bare Ru(0001) versus amorphous SiO2 with 4.1 OH per nm², initial uptake of (1,3-cyclohexadiene)(p-cymene)ruthenium after the inhibitor acetylacetone (enol) (100 Pa; a layer with a one-molecule gap in each cell wherever it stays), precursor at 10 Pa / transition-state theory on rev-vdW-DF2//r2SCAN+rVV10 (no better than guessing on published processes) (remark: this method missed its lab check on sticking probabilities; first steps on ideal surfaces, not a film's selectivity; one patch of a glass that a learned potential made; the limits are for a further step that takes 1 s or no time; the slab has a lower form; this approach missed its lab check on selectivity; uptake on Ru(0001) is rough; uptake on SiO2 may be too low) / lower estimate of log10 of the relative uptake rate, Ru(0001) vs. SiO2, at T = 150 °C: -2.7 / lower estimate of log10 of the relative uptake rate, Ru(0001) vs. SiO2, at T = 250 °C: -2.2 / lower estimate of log10 of the relative uptake rate, Ru(0001) vs. SiO2, at T = 350 °C: -1.8 / upper estimate of log10 of the uptake rate on Ru(0001) relative to SiO2 at 150 °C: 4.0 / upper estimate of log10 of the uptake rate on Ru(0001) relative to SiO2 at 250 °C: 5.8 / upper estimate of log10 of the uptake rate on Ru(0001) relative to SiO2 at 350 °C: 6.3